Task: estimate the optB88-vdW//rev-vdW-DF2 result for the reaction SiH2Cl2* → SiH2Cl* + Cl* on Si-terminated CoSi2(111) precovered with 9.0 Cl per nm² (lateral cell area: 1.12 nm²) (remark: the same calculation in rev-vdW-DF2 missed its lab check on clean surfaces' barriers; the surface itself rearranges; the layer rearranges into a higher form than its reference, and a lower one may exist; the barrier may be too high, as the path starts above the reactants' lowest state; may include a further rebuilding of the surface).
Answer: activation energy of the reverse reaction from the separately adsorbed products 2.19 eV

Task: estimate the r2SCAN+rVV10 result for an isolated Si atom on free-standing 1L h-BN with a hexagonal six-atom pore whose 6 rim atoms are each bonded to one H (remark: barely checked against measurements; a lower state that displaces an atom of the sheet isn't counted).
Answer: atomic binding energy at the strongest binding site (free-atom reference, exothermic positive) 0.98 eV and energy relative to an adatom on the pristine sheet, at its deepest site -0.23 eV

Task: estimate the rev-vdW-DF2 result for I loss from SiI2* to give SiI* and I* on the Si-terminated (10-12) facet of TaSi2 already carrying 15.7 Si adatoms per nm² (lateral cell area: 1.53 nm²) (remark: this method missed its lab check on clean surfaces' barriers; the barrier may be too high, as the path starts above the reactants' lowest state; counts from the reactant's rearranged layer; the top may be too high, as its layer is in a higher form than the reactant's; the layer is metastable).
Answer: saddle-point energy with respect to the gaseous reactant -2.07 eV

Q: What does r2SCAN on HSE06 geometries give for the N_O-Nb_Hf associate in monoclinic hafnium dioxide (charge +1, spin 1/2, on the O site with 3 Hf at a mean 2.08 Å, about C1 symmetry, nucleus: Hf with 6 O at 2.04 to 2.24 Å and 1 N at 2.17 Å, 2.17 Å from the atom with the most spin) (remark: this charge is never the stable one)?
A: The Voronoi atomic spin population ρ is 0.000 electrons.

Q: What does ωB97M-V/SMD//B3LYP-D4 with no outer waters give for [GeCl2(OH)2]²⁻(aq) (sawhorse geometry, spin singlet)?
A: The lowest Ge–Cl Wiberg bond index is 0.34, the largest Wiberg index of any bond between germanium and chlorine is 0.35 and the Wiberg index for the germanium–hydroxide bond is 0.68.

Q: What does r2SCAN+rVV10 give for the reaction CH3(g) + H* → CH4(g) (abstraction by a radical) at a surface Ge atom next to Ge on H-covered Si(001)-2×1 (2.36 nm² cell) (remark: so low a frequency is only rough)?
A: The lower bound on the magnitude of the TS imaginary frequency is 137 1/cm.

Q: What does r2SCAN+rVV10 give for a rearranged form of bare C54-TiSi2(001), after adsorbing 15.3 Br per nm² (1.57 nm² cell) (remark: a lower structure may exist; a rebuilt layer, which a real surface needn't reach; from a provisional projection; r2SCAN+rVV10's magnetism here may be an artefact)?
A: The pre-modification mean ICOHP of intact back-bonds to Si and Ti at surface Ti sites that receive 1 added Br is -1.62 eV and the average ICOHP per intact back bond to Si or Ti on the modified surface, for surface Ti coordinated by 1 added Br is -1.59 eV.

Q: What does r2SCAN on r2SCAN+rVV10 geometries give for an O atom (bonded to 3 W of the surface) of reacted HCOOH (split into CH2O (on W) and O (on W)) on W(110), with half a layer of O in threefold hollows (2×1) (coverage 0.88 per nm²) (remark: other products may be lower)?
A: The initial-state Bader charge of O (no core hole) is -1.09 e, the Bader charge on O in the core-hole state, including the charge of the hole is -0.75 e and the adsorbate's uptake of Bader electrons in response to core ionisation (overstates the charge transfer) is 0.67.

Task: estimate the HISS result for Ru_In in bixbyite indium sesquioxide (In site with 6 O ligands, mean bond length 2.18 Å, net spin moment 3 μB when the charge is +2 and 2 μB when it is +1) (remark: such values missed their lab check).
Answer: Franck–Condon energy EFC in final charge state +2, from the ground-state geometry of initial charge state +1 0.82 eV, Huang–Rhys S of the final charge state +2 after a vertical transition at the geometry of charge state +1 16, ħω_eff, charge state q = +2, along the +2/+1 configuration coordinate 46 meV, Franck–Condon energy EFC in final charge state +1, from the ground-state geometry of initial charge state +2 0.83 eV, Huang–Rhys S of the final charge state +1 after a vertical transition at the geometry of charge state +2 16 and ħω_eff, charge state q = +1, along the +2/+1 configuration coordinate 46 meV

Task: estimate the DFT-r2SCAN result for the Sc_Hf-V_O associate in HZO in Pc (atomically ordered alloy, global-minimum geometry for each charge state q) (remark: not checked against measurements).
Answer: ε(1+/0) − Ev 3.25 eV, pressure coefficient of the energy separation from the VBM up to the (+1/0) level -6 meV/GPa and pressure coefficient of EC − ε(+1/0) 19 meV/GPa

Q: What does DFT-r2SCAN give for cubic OsAl in Pm-3m?
A: The mean Bader charge on osmium is -2.29 e and the mean Bader charge on aluminum is 2.29 e.

Task: estimate the transition-state theory on rev-vdW-DF2//r2SCAN+rVV10 result for the reaction N-H* + HfCl4 → N-HfCl3* + HCl (first ligand exchange) on β-Si3N4(0001) substrate with reactive-site densities of 6.0 NH2/nm² and 6.0 NH/nm² (lateral cell area of 1.50 nm²) (remark: r2SCAN+rVV10 missed its lab check on barriers; a higher saddle may lie on the way; a lower path may exist; the products lie above the transition state).
Answer: log10(k/s⁻¹) from the adsorbed state at 100 °C 1.9, log10(k/s⁻¹) from the adsorbed state at 200 °C 4.2 and log10(k/s⁻¹) from the adsorbed state at 300 °C 5.8

Task: estimate the RPBE on r2SCAN+rVV10 geometries result for one Sc atom on free-standing pristine monolayer 1T-HfSe2 (remark: not checked against measurements).
Answer: out-of-plane migration barrier through the layer from the landing site 2.32 eV

Q: What does rev-vdW-DF2//r2SCAN+rVV10 give for the reaction O-TiBr3* + H2O → O-TiBr2(OH)* + HBr (co-reactant's ligand exchange; following O-H* + TiBr4 → O-TiBr3* + HBr; the grafted Ti is bonded to one O of the surface) on α-cristobalite SiO2(101) slab with 4.9 single Si–OH groups per square nanometer of surface (lateral cell size 1.63 nm²) (remark: r2SCAN+rVV10 missed its lab check on barriers)?
A: The intrinsic activation energy (adsorbed state to transition state) is 0.82 eV, the TS energy relative to isolated reactants is -0.08 eV, the reverse activation energy relative to the adsorbed products is 0.25 eV and the largest energy rise from any state to any later state along the reaction coordinate, including product desorption is 0.95 eV.

Q: What does HSE06//r2SCAN+rVV10 give for the reaction O(surface) + F2(g) → 2 F(surface) + 1/2 O2(g) on anatase TiO2(101), fluorinated (5.2 terminal + 5.2 bridging F nm⁻²), with 1.7 O nm⁻² each exchanged for 2 F (A = 1.16 nm² per surface cell) (remark: not checked against measurements; a rebuilt layer, which a real surface needn't reach)?
A: The mean energy change of the reaction on going from zero to this coverage is -3.83 eV.

Q: What does RPBE on rescaled PBEsol geometries give for an isolated 1.19 nm thick (0001) slab of hexagonal cobalt in P6_3/mmc (6-atomic-layer slab, ordered H adsorption on the top side at a coverage of 9.6 × 10¹⁴ atoms/cm², conduction along [11-20] at 300 K) (remark: not checked against measurements)?
A: The G_ball/W is 14.0 G₀/nm, the ballistic Landauer conductance per cross-sectional area G/A is 0.893 ×10¹⁵ S/m², the ballistic conductance per unit area normalised by its bulk value is 0.838, the conductivity normalised by its bulk value at the same constant τ is 0.701 and the relative contribution of the majority spin channel to the total ballistic conductance is 43 %.

Q: What does DFT-HSE06 give for a vanadium substitutional on boron in cubic boron phosphide?
A: The d_min(V–P), q = 0 is 2.19 Å and the V displacement from the ideal lattice site, charge state 0 is 0.13 Å.

Task: estimate the ωB97M-V//ωB97X-D3(BJ) result for gaseous Pd(OH)(dmap) (name: (1-dimethylamino-2-propoxo)(hydroxo)palladium).
Answer: electronic energy of the triplet state with respect to the singlet state 0.50 eV

Task: estimate the DFT (LDA) result for an SnS-type monolayer of Si2SeTe (Si and Se above, Si and Te below) (relaxed from a polar start) (remark: not checked against measurements; rough, as the gap is nearly or fully closed; the polarization's branch is taken from another method; another form is lower than the polar one).
Answer: in-plane 2D polarization 392 pC/m and mean effective charge of a metal cation over its polar off-centre shift 7.1 e

Q: What does rev-vdW-DF2 give for the reaction Mo((CH3)3CN)2(N(CH3)2)2(g) + 2 SiH3N(CH3)2(g) → MoSi2(s) + 2 CH3C(CH2)CH3(g) + 2 CH3NCH2(g) + 4 HCN(g) + 9 H2(g) (remark: this method missed its lab check, putting depositions too far uphill)?
A: The electronic reaction energy ΔEr is 10.07 eV, the reaction Gibbs energy at 200 °C with all gaseous species at partial pressures of 1 bar is -0.94 eV, the reaction Gibbs energy at 300 °C with all gaseous species at partial pressures of 1 bar is -2.83 eV and the reaction Gibbs energy at 400 °C with all gaseous species at partial pressures of 1 bar is -4.74 eV.

Task: estimate the rev-vdW-DF2 result for AlHCp adsorbed on Al/Cu-terminated η2-CuAl(001) (axes b < c < a).
Answer: work function shift on adsorption at 1 adsorbate per 1.23 nm² 0.03 eV and highest-frequency harmonic mode of the adsorbate 3132 1/cm

Task: estimate the r2SCAN ΔSCF result for the B_C-S_C associate in cubic carbon in Fd-3m (charge -1, atom: S with 3 C at 1.73 to 1.75 Å and 1 B at 1.75 Å, part of the defect) (remark: such values missed their lab check, which had only other elements; one k-point can split like atoms by about 0.3 eV).
Answer: ΔEB(S 2p) relative to S_C (q = +2) -6.83 eV, initial-state term of ΔEB(S 2p) (reference: S on the C site, defect charge +2) -6.66 eV and core-hole screening contribution to the S 2p binding-energy shift with respect to substitutional S_C with charge +2 -0.17 eV

Task: estimate the G0W0@ωB97X-D3(BJ)//ωB97X-D3(BJ) result for gaseous Pt(OH)(hfac) (name: (hexafluoroacetylacetonato)(hydroxo)platinum) (remark: not checked against measurements).
Answer: electron binding energy of occupied level 1, numbered downward from the highest with degenerate levels taken together 9.3 eV, electron binding energy of occupied level 2, numbered downward from the highest with degenerate levels taken together 9.7 eV, electron binding energy of occupied level 3, numbered downward from the highest with degenerate levels taken together 10.0 eV, electron binding energy of occupied level 4, numbered downward from the highest with degenerate levels taken together 10.2 eV, electron binding energy of occupied level 5, numbered downward from the highest with degenerate levels taken together 11.1 eV and electron binding energy of occupied level 6, numbered downward from the highest with degenerate levels taken together 11.7 eV

Task: estimate the DFT-r2SCAN result for an O atom (bonded to 2 Ga and 2 Zn; 2.44 Å from the defect) at interstitial H (charge -1; as H on metal; nearest metals Ga at 1.7 Å, Zn at 1.8 Å, Ga at 2.2 Å, Zn at 3.0 Å and Ga at 3.1 Å) in amorphous GaZnO_x (Ga/Zn = 2/1) (remark: not checked against measurements; a learned potential made the glass; usually not the lowest form at this charge; without the cell's charged background, about 0.2 eV higher per unit of positive charge; with the core hole its sign may differ).
Answer: initial-state O 1s core-level binding energy shift relative to the O average in the defect-free film -0.39 eV and O 1s BE shift (initial state only, same atom, defective minus pristine) -0.33 eV

Q: What does optB88-vdW//rev-vdW-DF2 give for CH2C(C)CH on Al-terminated D0₂₃-ZrAl3(110) (remark: the same calculation in rev-vdW-DF2 missed its lab check)?
A: The formation energy (reference species: CH4(g), H2(g)) is 4.34 eV.

Task: estimate the r2SCAN+rVV10 result for a shorted metal-ferroelectric-metal structure of Pca2_1 Hf0.5Zr0.5O2(111) with Ru(0001) as top and bottom electrodes (6 cation planes thick, ordered alloy, hcp Ru strained to fit the film, abrupt single-domain model, polarization counted from cubic fluorite, with Zr in place of all the outermost cations at its top interface, polarized away from the top interface) (remark: not checked against measurements).
Answer: out-of-plane polarization ratio P_mid-film/P_bulk 109 %

Q: What does r2SCAN+rVV10 on rev-vdW-DF2 geometries give for an ordered monolayer of the thiol C12H26S (R-SH → RS* + ½ H2, R = dodecyl) on clean Ni(111) (5.5 × 10¹⁴ molecules/cm², 2 per cell) (remark: not checked against measurements)?
A: The work function of the bare surface is 5.02 eV.

Q: What does DFT-HSE06 give for Ti_i in zircon (ZrSiO4)?
A: The d_min(Ti–O), q = -2 is 2.03 Å.

Task: estimate the DFT-HSE06 result for interstitial Zn atom in the vicinity of the a-HfO2/a-In3GaZn2O8 interface (0.2 Å into the amorphous HfO2 from interface 2, bonded to 4 O at charge +2) (remark: one site in one model).
Answer: total spin magnetization in charge state +2 0.00 μ_B, nearest-neighbor distance of the Zn atom, to O, charge state +2 1.903 Å and intrinsic atomic orbital (IAO) partial charge of Zn in charge state +2 1.56 e

Task: estimate the r2SCAN+rVV10 on rev-vdW-DF2 geometries result for an ordered monolayer of the carboxylic acid C12H25NO2 (R-COOH → RCOO* + ½ H2, R = 11-aminoundecyl) on clean Rh(111) (4.02 × 10¹⁴ molecules/cm², 1 per cell) (remark: this kind of calculation missed its lab check; such changes were mostly too negative).
Answer: overlayer-induced change in work function ΔW -1.22 eV

Q: What does r2SCAN on r2SCAN+rVV10 geometries give for the reaction Si-O + H2 → Si-H + H-O of one molecule with one Si-O bond in a-Si4O5N2 (mean value for 3 representative bonds) (remark: barely checked against measurements; a learned potential made the glass; probably about 0.2 eV too low, to judge by coupled cluster on molecules; at some sites the attacked bond doesn't fully break)?
A: The transition-state energy relative to the gas-phase molecule and pristine glass is 2.76 eV and the reaction barrier measured from the molecule's most stable state beside the bond is 2.68 eV.

Task: estimate the HSE06 on r2SCAN geometries result for an In atom (bonded to 6 O; 2.85 Å from the defect) at interstitial H (charge -1; as a hydroxyl; nearest metals Ga at 2.4 Å, In at 2.7 Å, In at 2.7 Å, In at 2.9 Å and In at 3.1 Å) in amorphous multicomponent oxide with In, Ga and Zn cations in a mole ratio of 4:1:1 (remark: such values missed their lab check, which had only other elements; a learned potential made the glass; metals trap two of the electrons, and in HSE06 such forms are almost never as stable as charge +1; includes a lasting rearrangement of the glass).
Answer: ¹¹⁵In NQCC (C_Q) -300 MHz